Simulation summary

At the r²SCAN level, orthorhombic RuB₄ (space group Pmmn) shows an elastic stiffness constant C44 of 341 GPa, an elastic stiffness constant C55 of 125 GPa and an elastic stiffness constant C66 of 175 GPa. At the r2SCAN+rVV10 level, KP5 (space group Pmc21) shows a nearest-neighbour P–P distance of 2.14 Å and a K–P nearest-neighbor distance of 3.14 Å. At the HSE06 level, K2InGaBr4 (space group P2/m) shows a calculated E_g (direct) of 3.35 eV and a calculated E_g^SOC of 3.29 eV. According to r²SCAN, Nb2Zn3Al (space group R-3m) has an imaginary part of the dielectric constant due to interband transitions at 0.5 eV of 36, an imaginary part of the dielectric constant due to interband transitions at 0.75 eV of 32, an imaginary part of the dielectric constant due to interband transitions at 1 eV of 44, an imaginary part of the dielectric constant due to interband transitions at 1.25 eV of 30, an imaginary part of the dielectric constant due to interband transitions at 1.5 eV of 23 and an imaginary part of the dielectric constant due to interband transitions at 2 eV of 19. According to HSE06, rhombohedral KZn₂UCl₈ (space group R3̄) has a calculated E_g (direct) of 3.23 eV. At the r²SCAN level, YCuO3 (space group P63cm) shows a calculated bandgap energy of 0.00 eV. At the r²SCAN level, trigonal Ba₃Ir₂H₁₂ (space group P3̄m1) shows a band gap pressure coefficient of 3.9 meV/GPa, a calculated change in band gap per unit volumetric strain of -0.14 eV, a calculated direct band gap deformation potential ∂E_g,dir/∂ln V of -0.47 eV and a bulk modulus B of 36.7 GPa. According to r2SCAN+rVV10 shifted to the HSE06 gap, triclinic C₁₆H₂₂F₄I₂N₂ (space group P1̄) has a long-wavelength index of refraction of 1.76, an ion-clamped dielectric constant of 3.10, a RI at 589 nm of 1.80, an optical birefringence (λ → ∞) of 0.346, a birefringence value (Δn) at λ = 589 nm of 0.398 and an Abbe value of 26.